Calculated properties

Al3Ni2 (P-3m1), Ca diffusing by the vacancy mechanism, substituting for Al, as a complex with a vacant Al site
functional: DFT (r2SCAN)
remark: this method missed its lab check
diffusion activation energy at constant vacancy concentration: 0.57 eV

amorphous Si4O5N2, reaction Si-N + H2 → Si-H + H-N of one molecule with one Si-N bond, lowest found in a search over such bonds
functional: r2SCAN+rVV10
remark: this method missed its lab check on reaction energies; a learned potential made the glass
ΔE_rxn (vs. free molecule + empty glass, negative = favourable): -1.49 eV

bond scission in adsorbed CH3C(CH2)NH2 yielding CH2C(CH2)NH2* + H* on the Ni/Si termination of NiSi(010) (Miller indices for b < a < c)
functional: harmonic transition-state theory on optB88-vdW//rev-vdW-DF2
remark: the same calculation in rev-vdW-DF2 missed its lab check on barriers; a much lower path may exist
log10 of the forward rate constant in s⁻¹ at 200 °C: -1.1
log10 of the forward rate constant in s⁻¹ at 300 °C: 1.5
log10 of the forward rate constant in s⁻¹ at 400 °C: 3.3
log10 k_b (s⁻¹ per site, unit coverages) at 300 °C: 2.2
log10 of the reaction probability per incident gas molecule at 300 °C: 0.0

aqueous reaction Si(NHSiH3)(NH2)2-NH2 + F⁻ + NH4⁺ (Si–N cleavage, silicon nitride cluster model), associative mechanism, 3 additional explicit waters, preformed etchant complex at 1 mol/L
functional: ωB97M-V/SMD//B3LYP-D4
remark: this method missed its lab check; ωB97M-V's Si-N barriers are far below those from measured etch rates
effective activation Gibbs energy at 25 °C (maximum rise above the lowest preceding minimum, reactants included): 36.1 kJ mol⁻¹
per-bond log10 TST rate (rate in s⁻¹) for 1 M preassociated etchant at T = 25 °C: 6.5

amorphous gallium zinc oxide with an atomic Ga:Zn ratio of 2:1, metal atom (of those within 4 Å) whose 1s level changes most at an O vacancy (charge +2)
functional: LAK ΔSCF on r2SCAN geometries
remark: not checked against measurements; a learned potential made the glass; without the cell's charged background, about 0.2 eV higher per unit of positive charge; some sites include a lasting rearrangement of the glass
Ga 2p BE shift vs. the defect-free film's Ga mean (average of 22 Ga sites): 0.58 eV
Ga 2p binding energy minus its mean value in the defect-free film (minimum over 22 Ga sites): -0.13 eV
highest gallium 2p binding-energy shift among the 22 sites occupied by gallium, with that element's mean in the defect-free film taken as zero: 1.11 eV
Zn 2p BE shift vs. the defect-free film's Zn mean (average of 12 Zn sites): 0.47 eV
Zn 2p binding energy minus its mean value in the defect-free film (minimum over 12 Zn sites): -0.42 eV
highest zinc 2p binding-energy shift among the 12 sites occupied by zinc, with that element's mean in the defect-free film taken as zero: 1.08 eV

diffusion of the interstitial Cl along the Σ7 (21-30) twin boundary in WC-type TaN
functional: RPBE
remark: not checked against measurements; the defect's lowest form includes an antisite, and might come apart; some host atoms leave their sites in the lowest form
segregation energy relative to the same defect in bulk TaN (negative = favourable): -7.89 eV

NSc (Fm-3m), under (111)[11-2] shear, all other stress components relaxed
functional: DFT (r2SCAN)
d(Sc–N) of the most stretched bond at shear strain γ = 0%: 2.249 Å
d(Sc–N) of the most stretched bond at shear strain γ = 1.4%: 2.257 Å
d(Sc–N) of the most stretched bond at shear strain γ = 3.5%: 2.269 Å
d(Sc–N) of the most stretched bond at shear strain γ = 7%: 2.293 Å

cubic Y2O3 (Ia-3), Ca on Y's site next to Ge on Y's site, charge +2, spin 1, on the Y site with 6 O at a mean 2.28 Å and the Y site with 6 O at a mean 2.28 Å, about C1 symmetry, nucleus: O with 2 Y at 2.24 to 2.29 Å and 1 Ca at 2.38 Å, with the most spin
functional: hybrid DFT (HSE06)
smallest-magnitude principal value of the ¹⁷O hyperfine tensor: 42.3 MHz
¹⁷O A-tensor eigenvalue of intermediate magnitude: 43.1 MHz
¹⁷O A-tensor eigenvalue of largest magnitude: -146 MHz
core correction A_1c to the ¹⁷O Fermi-contact hyperfine coupling: 53.5 MHz

Ta2N (P-3m1), randomly placed Ru atoms on Ta sites, 12.1 per 100 lattice sites, or 18% of the Ta sites, atoms at rest, averaged over directions
functional: r2SCAN + Kubo-Greenwood on PBEsol geometries
electrical resistivity in the T → 0 limit: 154 μΩ cm
specific residual resistivity of the defects ρ_0/c: 13 μΩ cm per % of sites

a 5-atom Nb cluster on bare rutile TiO2(110), lowest form found, unreacted with the surface
functional: rev-vdW-DF2
remark: the same calculation in r2SCAN+rVV10 missed its lab check; rests on an intact structure that is metastable against reacting with the surface; the program warned about an electronic state; depends on the slab's thickness
per-atom atomisation energy of the adsorbed cluster into gas-phase atoms, leaving the clean slab: 6.12 eV

surface Br-transfer reaction Al(CH3CH(CH2)CH3)2* + ZrBr4* → Al(CH3CH(CH2)CH3)2Br* + ZrBr3* on ZrAl3(110) (D023 structure, Al-terminated)
functional: optB88-vdW//rev-vdW-DF2
remark: this method puts whole depositions too far uphill
reaction energy with each species adsorbed separately: 0.45 eV

w-AlN, P substituting for N, overall spin moment 1 μB when the defect charge is +3, 0 μB when it is +2
functional: DFT (r2SCAN)
remark: the same atoms are lower as another defect; one charge would lose its carrier to a band
ΔQ (+3/+2): 1.30 amu^½ Å
largest shift in atomic position between the relaxed +3 and +2 charge states: 0.13 Å

SH/H-terminated Ge(100)-(2×1) (one of each per dimer, all SH on the same side of the dimer row), band of the umbrella of CH3 bonded to Si (3 modes per cell) at the reacting site after the step S-H* + SiMe3(NMe2) → S-SiMe3* + HNMe2, cell area 1.3 nm²
functional: r2SCAN+rVV10
remark: the product may have lower forms
harmonic vibrational frequency (intensity-weighted average): 1263 cm^-1
ω_harm (D in place of H): 1005 cm^-1

pristine Au(111), ordered monolayer of the amine C8H19N (R-NH2 → RNH2*, R = octyl)
functional: BEEF-vdW on rev-vdW-DF2 geometries
remark: this kind of calculation missed its lab check; without the herringbone reconstruction; at one density or more, not every molecule is bonded to the surface
grafting density σ with minimum energy per molecule (σ = 3.92, 4.58 or 5.49): 4.58 molecules/nm²

α-Al2O3 (R-3c), La-Cu pair (La_Al–Cu_i), charge +3, spin 1, about C1 symmetry, nucleus: O with 1 Cu at 1.92 Å and 4 Al at 1.93 to 2.14 Å, 1.92 Å from the atom with the most spin
functional: PBEsol on HSE06 geometries
isotropic ¹⁷O HFCC: -14.9 MHz
anisotropic part b of the ¹⁷O hyperfine interaction (A∥ = a_iso + 2b): -13.9 MHz
Voronoi spin population of the atom: 0.158 electrons

amorphous SiO2 on (-201) β-Ga2O3, O atom (bonded to 2 Si at 1.62 Å with an angle of 165°; 5.5 Å from the defect's centre; 4.3 Å into the amorphous SiO2 from the interface) at an O vacancy (charge 0; 1.3 Å into the amorphous SiO2 from the interface) in a stack
functional: r2SCAN ΔSCF on HSE06 geometries
remark: atoms' shifts narrowly missed their lab check; one small model of the interface
O 1s binding energy shift with respect to the same atom without the defect: -0.24 eV

H transfer to the surface (Si3H8* → SiH3SiHSiH3* + H*) on the Si-terminated Mo3Si(110) slab with a preadsorbed F layer of 14.8 atoms nm⁻², surface cell area 1.35 nm²
functional: rev-vdW-DF2
remark: this method missed its lab check on clean surfaces' barriers; the surface itself rearranges; the layer rearranges into a lower form than its reference; it may split as it lands; counts from the reactant's rearranged layer; may include a further rebuilding of the surface
activation energy (E_a) relative to the adsorbed reactant state: 1.04 eV

zinc-blende AsGa (F-43m), Zn-Li pair (Zn_Ga–Li_i), lowest-energy configuration for each charge state
functional: DD-r2SCAN
defect relaxation volume for q = 0: 6.9 Å³
(dE_f/dε_∥)_min over orientations, (001) biaxial strain, tension positive, q = 0: -39 meV/%
largest (most positive or least negative) strain derivative of the formation energy among defect orientations, (001) biaxial tension, q = 0: -36 meV/%
rate of change of the formation energy with uniaxial-stress tensile strain along [110], q = 0, lowest value over orientations: -21 meV/%
maximum ∂E_form/∂ε over orientations, uniaxial tension along [110] with lateral relaxation, charge state 0: -18 meV/%

gaseous GeMe3(dmp), name: (3-dimethylaminopropyl)trimethylgermane
functional: G0W0@ωB97X-D3(BJ)//ωB97X-D3(BJ)
E_B of occupied level 7 (numbered from the HOMO, degenerate levels grouped): 13.5 eV
E_B of occupied level 8 (numbered from the HOMO, degenerate levels grouped): 13.9 eV
E_B of occupied level 9 (numbered from the HOMO, degenerate levels grouped): 14.1 eV
E_B of occupied level 10 (numbered from the HOMO, degenerate levels grouped): 14.5 eV
E_B of occupied level 11 (numbered from the HOMO, degenerate levels grouped): 15.5 eV
E_B of occupied level 12 (numbered from the HOMO, degenerate levels grouped): 15.8 eV

non-crystalline In–Ga–Zn oxide with [In]:[Ga]:[Zn] = 5:1:6, In atom (with a share of the trapped electrons; neighbours O at 2.14, 2.15 and 2.20 Å; nearest metal Ga at 2.77 Å; 1.7 Å from the defect) at an O vacancy holding one H (charge -1; as H on metal; the missing O was bonded to 2 In and 1 Ga; nearest metals Ga at 1.6 Å, In at 1.7 Å, In at 2.4 Å, Zn at 3.3 Å and Zn at 3.7 Å)
functional: r2SCAN ΔSCF
remark: not checked against measurements; a learned potential made the glass; it may ionize in a larger cell; metals trap two of the electrons, and in HSE06 such forms are almost never as stable as charge +1; without the cell's charged background, about 0.2 eV higher per unit of positive charge
ΔBE(In 3d) relative to the In mean in the defect-free film: -0.39 eV

polar Pca2_1 HfO2(001) slab between the (110) faces of two tungsten electrodes shorted together, 8 cation planes thick, bcc W strained to fit the film, abrupt single-domain model, polarization counted from cubic fluorite, with 1/2 O added for each outermost cation at its top interface, polarized away from the top interface
functional: PBEsol with a finer k-mesh on r2SCAN+rVV10 geometries
remark: the same calculation in HSE06 missed its lab check
φ_Bn at the interface where P points from the electrode into the film: 1.70 eV
conduction-band offset from the electrode Fermi level (P toward the interface): 2.04 eV
hole injection barrier at the electrode from which the polarization points away: 2.70 eV
hole injection barrier at the electrode to which the polarization points: 2.35 eV

thermal ALD of CoSi2 on Co/Si-terminated CoSi2(110) from Co(Me-amd)2, then SiH4, then H2, doses: 10 Pa for 2 s then 100 Pa for 10 s then 100 Pa for 10 s, with 5 s purges, Me-amd: N,N'-dimethylacetamidinate
functional: a mean-field microkinetic model on optB88-vdW//rev-vdW-DF2 (worse than guessing on published processes)
remark: this model missed its lab check; the model has no sink for the precursor's carbon, so any that stays limits growth; self-limited growth
net Co gain per ALD cycle at a substrate temperature of 300 °C: 3.7 atoms/nm²
net Si gain per ALD cycle at a substrate temperature of 300 °C: 7.4 atoms/nm²
net Co gain per ALD cycle at a substrate temperature of 400 °C: 5.4 atoms/nm²
net Si gain per ALD cycle at a substrate temperature of 400 °C: 11 atoms/nm²

non-crystalline In–Ga–Zn oxide with [In]:[Ga]:[Zn] = 1:4:1, O atom (bonded to 2 In and 2 Ga; 2.97 Å from the defect) at an O vacancy (charge +2; the missing O was bonded to 1 In, 2 Ga and 1 Zn; nearest metals In at 2.4 Å, Ga at 2.5 Å, Zn at 2.7 Å, Ga at 2.8 Å and Zn at 3.2 Å)
functional: DFT (r2SCAN)
remark: not checked against measurements; a learned potential made the glass; includes a lasting rearrangement of the glass; without the cell's charged background, about 0.2 eV higher per unit of positive charge; with the core hole its sign may differ
ΔE_B(O 1s, initial state) with respect to the pristine-film O average: 0.00 eV
initial-state chemical shift of the O 1s XPS binding energy from the same atom's defect-free value: 0.16 eV

wurtzite GaN, Sn-vacancy pair (Sn_Ga–V_N), charge +1, spin 1/2, about C1 symmetry, nucleus: Ga with 3 N at 1.92 to 1.94 Å, 3.4 Å from the atom with the most spin
functional: hybrid DFT (HSE06)
e²qQ/h for ⁶⁹Ga: 50.4 MHz
asymmetry parameter η: 0.19
Voronoi spin population of the atom: 0.128 electrons
integrated s spin density inside the atomic PAW sphere: 0.022 electrons
l = 1 component of the spin population in the atom's PAW sphere: 0.041 electrons
integrated d spin density inside the atomic PAW sphere: 0.010 electrons

aqueous cleavage of the Al-O bond of Al(OH)2(H2O)-OSi(OH)3 (a cluster model of a silicate of Al) by two HF, reactants plus 3 explicit H2O, preformed etchant complex conc. 1 M, incoming group attaches to the metal first
functional: PBE0-D3(BJ)/SMD//B3LYP-D4
remark: this method missed its lab check; the metal has fewer neighbors than in many solids, so may react far more easily than its film; the metal may hold too few waters; ωB97M-V's barriers on metals are below measured ones; forms with a further bridge, which can be much lower, were left out
per-bond log10 TST rate (rate in s⁻¹) for 1 M preassociated etchant at T = 25 °C: 6.2

Mn_Ti at the (131) twin boundary in C54 TiSi2, one solute atom per 0.73 nm², Miller indices for the setting with short a, intermediate b and long c
functional: DFT-PBEsol
remark: not checked against measurements
Rice-Wang embrittlement energy per solute atom, signed negative for embrittlers and positive for cohesion enhancers, solute at its lowest-energy site on either fracture surface: -0.10 eV

reaction Al(C2H5)2(dmap)* → Al(C2H5)2* + dmap* on Al/Cu-terminated θ-CuAl2(101), dmap: 1-dimethylamino-2-propoxide
functional: rev-vdW-DF2
remark: this method missed its lab check
activation energy (E_a) relative to the adsorbed reactant state: 0.69 eV
E_TS − E(gas-phase reactant): -0.91 eV

RuCl4 adsorbed on Ru(0001) precovered with 13.8 Al per nm², 1.02 nm² cell
functional: r2SCAN+rVV10//rev-vdW-DF2
remark: the same calculation in rev-vdW-DF2 missed its lab check on clean surfaces; it may split as it lands; may be bound too weakly, as this method favours another spin
weakening of adsorption relative to the clean surface (positive if weaker): 0.50 eV

a-TiSi2O6, reaction Ti-O + NH3 → Ti-NH2 + H-O of one molecule with one Ti-O bond, at one 1.82 Å bond picked for a low transition state, with the attacked Ti bonded to 6 O, and the leaving O to 1 Si and 1 Ti at an angle of 140° to the bond, in the product
functional: r2SCAN+rVV10
remark: a learned potential made the glass; other bonds change too; the attacked bond doesn't fully break
separation between the Ti under attack and the departing O: 2.06 Å
Ti–N_mol distance at the attacked Ti: 2.08 Å
d(N_molecule–H_transferred): 3.34 Å
internuclear distance r from the migrating H to the leaving-group O: 0.99 Å

dimerized Si(100) slab (2×1 reconstruction, one terminal H per dimer atom), band of the symmetric C-H stretch of CH3 bonded to C (6 modes per cell) at the reacting site after the step Si-H* + Hf(NEt2)4 → Si-Hf(NEt2)3* + HNEt2, cell area 1.2 nm²
functional: r2SCAN+rVV10
remark: not checked against measurements; the product may have lower forms
infrared intensity per cell for polarization perpendicular to the surface: 24 km/mol

TiN (Fm-3m), interstitial Os
functional: DFT (r2SCAN)
remark: not checked against measurements
Os defect formation energy (reference: elemental bulk Os): 11.06 eV

zinc-blende GeSi (F-43m), Mg on Si's site, ordered model, neutral, 2 unpaired electrons, 1e20 defects/cm³
functional: r2SCAN + T-matrix and Boltzmann transport
remark: this method missed its lab check; leaves out scattering by the defect's spin or reorientation; the change in the bonds probably reaches beyond the atoms calculated; rough, as its electronic state depends on the k-points; the real, disordered material conducts heat much less well; sensitive to a small gap between the defect's levels
phonon thermal conductivity at 300 K with the defect's mass mismatch but unchanged force constants: 127 W/(m·K)
LTC at 300 K with the defect modelled solely by changes in interatomic force constants: 41.2 W/(m·K)